DFT results

A gain peak (mostly the C-H stretch of CH3 bonded to N) in the infrared difference spectrum (after less before, reacting groups only, field normal to the surface, 20 cm-1 line width) of the step Hf-O-H* + Zr(NMe2)4 → Hf-O-Zr(NMe2)3* + HNMe2 (earlier: HfCl4 binds at O-H and loses Cl as HCl, then H2O replaces the grafted group's Cl with OH, releasing HCl (three times)) on (101) surface of α-cristobalite SiO₂ with 4.9 Q³ silanols/nm² (1.6 nm² surface cell) was studied in r2SCAN+rVV10 (remark: not checked against measurements; the product may have lower forms), where its IR band strength gained per cell, quoted for a single line with the same peak height equals 23 km/mol.